Computed values

Crystal; Symmetry; Theory; Theoretical bandgap energy [eV]
BiTcO5; P2_12_12_1; r2SCAN; 2.21
Mo6PtZn3N2; R32; r2SCAN; 0.00
BaSi2B2O8; Pnma; r2SCAN; 6.38
Li2PbGeS3; R3m; DD-RSH-CAM with spin-orbit coupling; 1.48
CdZn19Sn20N40; P-4; HSE06; 1.13
Lu2MnCo5B2; P4/mbm; r2SCAN; 0.00
BaSrMg4N4; P-3m1; DD-RSH-CAM with spin-orbit coupling; 2.37
LiNiAlBr6; P312; r2SCAN; 2.10
Sc2Ti3Ge4; Pnma; r2SCAN; 0.00
LiBa8Al12AsO24; P-43m; r2SCANh; 1.58
Li7TlCo8C32O32; R3m; HSE06; 4.43
Sr8Ca8Y7Ru8O45(BO3); P1; r2SCAN; 1.10
Sr4Ti3GeO12; P4/m; HSEsol; 3.49
FeTa35N18; Cm; r2SCAN; 0.00
Na3Zn4InF12; R3; r2SCAN+rVV10; 3.83
CsInH4; Pnma; DD-r2SCANH with spin-orbit coupling; 7.41